Simulation summary

Task: estimate the r²SCAN result for C15 PuIr₂.
Answer: density of states within about 0.4 eV of the Fermi energy 1.564 states/eV per atom, DOS spin polarization near E_F 68.81 % and max. atomic spin moment m_s 5.024 μ_B

Q: What does HSEsol give for a phosphorus substitutional on sulfur (PS) (next to 2 Hf and 1 Zr) in HfZr₂S₃Te₃ [P1] (1 out of 12)?
A: The density of states within about 0.4 eV of the Fermi energy is 0.110 states/eV per atom.

Q: What does WC give for a neutral Cu interstitial in InGa2AlAs4 [C2/m] (32-atom cell)?
A: The density of states within about 0.4 eV of the Fermi energy is 0.330 states/eV per atom.

Q: What does r²SCAN give for Ge substituting for Mo in MgMoN2 [P63/mmc] (12.5% Ge)?
A: The length of lattice vector a is 2.924 Å, the cell length c is 10.47 Å, the mean dopant–neighbour distance over the 6 closest atoms is 2.098 Å and the ΔV/V (per-atom volumes) is 0.500 %.

Task: estimate the rVV10 result for TiVCl₆ [C2/m].
Answer: calculated energy separation between the highest filled and lowest empty states 0.132 eV

Q: What does LAK give for Cu₃Sc₂InO₆ [C2/m] (remark: doubtful: it includes the strain energy of another functional's geometry)?
A: The mixing enthalpy with respect to R-3m CuInO₂ and R-3m CuScO₂ is 17.04 meV per atom.

Q: What does PET-OMat-S+D3(BJ) (machine-learned potential) give for neutral antisite lutetium on the yttrium sublattice (LuY) (site 1 of 2) in LaY₂Lu₃O₉ [Cm] (30-atom host supercell, chemical potentials taken from the elemental phases)?
A: The formation enthalpy is -0.1 eV.

Q: What does PBEsol give for PtAu₅Zn₂ [Pm] (two dopants in close proximity)?
A: The density of states within about 0.4 eV of the Fermi energy is 0.335 states/eV per atom.

Q: What does PET-OMAD-S (machine-learned potential) give for CaMgAgAu₄ [I-4m2]?
A: The formation energy from the elements is -0.5 eV/atom.

Task: estimate the HSE06 result for Ra substituting for La in LiLa2FeO6 [R-3] (1 in 8) (remark: not the ground state).
Answer: calculated widest band gap in the vicinity of the Fermi level 1.991 eV, calculated energy separation between the highest filled and lowest empty states 0.055 eV, cell spin magnetic moment 13 μ_B and max. atomic spin moment m_s 2.759 μ_B

Q: What does rev-vdW-DF2 give for an atomically thin sheet of SrMg₂I₆ [C2/m] (number of layers: 2)?
A: The IP is 6.6 eV.

Task: estimate the PBEsol result for HfCuGe2 [P4/nmm].
Answer: density of states within about 0.4 eV of the Fermi energy 0.367 states/eV per atom